First-principles data

| Compound | Symmetry | System | Method | Remark | net magnetization [Bohr magnetons per atom] |
|---|---|---|---|---|---|
| MnIr$_{5}$ | Cmmm, #65 | - | HSE06 | - | 0.36 |
| V$_{2}$Se$_{3}$ | P-1, #2 | (001) facet, slab thickness = 7.8 Å | HSEsol | not the ground state | 0.80 |
| Pt$_{5}$NiCu$_{4}$ | P4/mmm, #123 | (110) facet, slab thickness = 3.8 Å | HSE06 | - | 0.27 |
| Ir$_{3}$Co$_{2}$ | R-3m, #166 | (10-11) facet, slab thickness = 9.2 Å | LDA | - | 0.64 |
| MnFePdNi | P3m1, #156 | (11-20) facet, slab thickness = 5.1 Å | r2SCAN | - | 2.05 |
| FePtCu | Imm2 | - | AM05 | - | 1.08 |
| Pd$_{10}$CdNi | C2/m, #12 | - | PBEsol | - | 0.25 |
| MnNi4Ge | C2/m | (100) surface, 3.7 Å film | HSEsol | - | 1.10 |
| La$_{2}$Co$_{2}$GeSi | P4mm, #99 | - | r2SCAN+rVV10 | - | 0.17 |
| Pd$_{8}$Cu | - | slab model of the (110) surface, ~12 Å thick ({100} of the parent cubic lattice), outermost Pd replaced by Ni | mBEEF | - | 0.47 |
| Co$_{2}$Ag$_{3}$Cu | P3m1, #156 | (11-20) facet, slab thickness = 6.7 Å | r2SCAN | - | 0.65 |
| monoclinic wolframite-type CuWO4 | P2/c | (001) surface, 5.0 Å film | HSE06 | not the ground state | 0.17 |
| Ta$_{4}$WC$_{5}$ | - | slab model of the (100) surface, ~14 Å thick ({211} of the parent cubic lattice), outermost Ta replaced by V | mBEEF | - | 0.10 |
| inverse trirutile Cr2WO6 | P42/mnm | (100) surface, 4.6 Å film | HSE06 | not the ground state | 0.67 |
| CuF$_{3}$ | C2/m, #12 | atomically thin sheet, 1-layer slab | LDA | - | 0.00 |
| Fe$_{7}$Ni | P4/mmm, #123 | - | vdW-DF2 | - | 2.27 |